Computed values

MgZnO2 in P3m1, no. 156, N on the O site (NO) (site 6 of 6), 1 of 18 replaced | SevenNet-l3i5 (machine-learned potential) | energy of substitution 4.24 eV
half-Heusler ScPtSb in F-43m, Ca substituting for Sc, 1 in 16 | PBEsol (remark: doubtful) | energy of substitution 0.71 eV
Ta2NbN3 in P-62m, Bi substituting for Nb, 1 in 6 | MACE-MPA-0 (machine-learned potential) | energy of substitution 5.96 eV
Sn2Ge3Si3 in P1, no. 1, Al on the Sn site (AlSn) (next to 3 Si and 1 Sn), 1 of 8 replaced | MACE-MPA-0 (machine-learned potential) | energy of substitution 0.03 eV